First-principles data

- ZrBrCl, Br_Cl× in a sheet, 36-atom cell: HISS (remark: doubtful) electron affinity χ 2.81 eV
- germanium monophosphide, Si_P in a sheet, 1 in 18: HSE06 (remark: doubtful) electron affinity χ 4.83 eV
- NbS2Br2, I_Br in a sheet, 1 in 12: HSE06 electron affinity χ 3.64 eV
- (100)-oriented tetragonal K2LiScCl6 surface (space group I4/m), 6.9 Å film: r2SCAN electron affinity χ 2.35 eV
- (11-20)-oriented rhombohedral YScAl2N4 surface (space group R3m), 6.2 Å film: PBEsol electron affinity χ 2.46 eV
- hexagonal indium zinc sulfide (space group P6_3mc), isolated sheet, 2 layers: HSE06 (remark: doubtful: the k-points may have missed a band edge, or a crossing of bands) electron affinity χ 7.06 eV
- (100)-oriented monoclinic CaYAgS3 surface (space group P2_1/m), 21.9 Å film: mBEEF electron affinity χ 4.56 eV
- Rb2NaRhBr6, (10-10) film, about 13 Å thick (on the ordered crystal's own axes): MGGAC electron affinity χ 3.51 eV